DFT results

With r2SCAN+D4, we obtain for Ca2SF2 (P-3m1) (remark: without LO-TO splitting) a top zone-centre optical mode of 333 1/cm.
With HSE, we obtain for Ba2ZnGe (Fm-3m) a vL (polycrystal) of 3.281 km/s, a shear sound speed (polycrystalline) of 2.011 km/s and a θD from the mean sound velocity of 205.0 K.
Calculations on In3AgAs2S2 (P-4m2) (under 1.5 GPa) with r²SCAN (remark: without LO-TO splitting) yield a top zone-centre optical mode of 296 1/cm.
Calculations on AlRuMg2 (P6_3/mmc) with MACE-MPA-0 (machine-learned potential) yield a formation energy of -0.25 eV atom⁻¹.